Computed values

We ran DFT-PBEsol on Sc2ZrCo3 (P4/mmm) and found that its stiffness matrix element C13 is 82.08 GPa, its stiffness matrix element C33 is 210.6 GPa, its stiffness matrix element C44 is 53.40 GPa, its largest atomic spin magnetic moment is 0.596 Bohr magnetons, its Poisson's ratio νH in the Hill approximation is 0.303 and its longitudinal wave velocity of the polycrystalline aggregate is 5.628 km/s.
We ran DFT-PBEsol on Pb4CdTe5 (No. 12) (remark: doubtful: it relaxed to a cell whose proportions differ from the given one's by over 8%) and found that its stiffness matrix element C13 is 37.18 GPa, its stiffness matrix element C33 is 64.67 GPa, its stiffness matrix element C44 is 25.87 GPa, its Poisson's ratio νH in the Hill approximation is 0.315, its longitudinal wave velocity of the polycrystalline aggregate is 2.989 km/s and its transverse wave speed cT in a polycrystalline solid is 1.553 km/s.
We ran DFT-PBEsol on Mn2Fe9Co (P-6m2) (remark: not the ground state) and found that its stiffness matrix element C13 is 137.9 GPa, its stiffness matrix element C33 is 598.9 GPa, its stiffness matrix element C44 is 171.0 GPa, its largest atomic spin magnetic moment is 0.750 Bohr magnetons and its Poisson's ratio νH in the Hill approximation is 0.237.
When Mg2Ga2S2Se3 (No. 164) is calculated with rVV10, the stiffness matrix element C13 is 16.49 GPa, the stiffness matrix element C33 is 62.23 GPa, the stiffness matrix element C44 is 13.60 GPa and the Poisson's ratio νH in the Hill approximation is 0.274.